{"formula": "Li4O", "sg": "P4/nmm", "xc": "r2SCAN meta-GGA", "V/N [Å³ per atom]": 13}
{"formula": "AgBiCd2S4", "sg": "Cmmm, orthorhombic", "xc": "r2SCAN meta-GGA", "ΔEf [eV per atom]": -0.5}
{"formula": "Gd2O5Ta", "sg": "Pnma, orthorhombic", "xc": "r2SCAN meta-GGA", "V/N [Å³ per atom]": 14}
{"formula": "In2PdSe6Si", "sg": "P-1, triclinic", "xc": "r2SCAN+rVV10", "ΔEf [eV per atom]": -0.5}
{"formula": "Mn2FeS3", "sg": "I-4m2", "xc": "r2SCAN meta-GGA", "calculated lowest direct bandgap [eV]": 0.63}
{"formula": "La14Cr14O39", "sg": "C2", "xc": "r2SCAN+U", "ΔEf [eV per atom]": -3.1}
{"formula": "Fe3Ta", "sg": "P4/mmm, tetragonal", "xc": "r2SCAN with spin-orbit coupling, self-consistent", "magnetic anisotropy constant K (r²SCAN, self-consistent) [MJ/m³]": -5.04, "magnetocrystalline anisotropy energy (MAE) per magnetic atom from self-consistent r²SCAN calculations [meV]": -0.548}
{"formula": "CoO6RuZr", "sg": "P-31c, trigonal", "xc": "r2SCAN+U", "ΔEf [eV per atom]": -1.9}